DFT results

orthorhombic Re₃WO₁₂ (Pmm2) was studied in rev-vdW-DF2, where its V/N equals 12 Å³ per atom.
Y2ScInN4 (P2/m) was studied in r²SCAN0, where its theoretical E_gap equals 2.9 eV.
tetragonal SnCdO₂ (P4/nmm) (at 3 GPa) was studied in DFT-PBE, where its D(E) averaged from about 0.2 eV below to about 0.2 eV above E_F equals 0.198 states/eV per atom.
double perovskite strontium copper tungstate (+3% uniaxial strain along [100], other dimensions held) was studied in DFT-PBE, where its magnetic moment equals 0.1 Bohr magnetons per atom.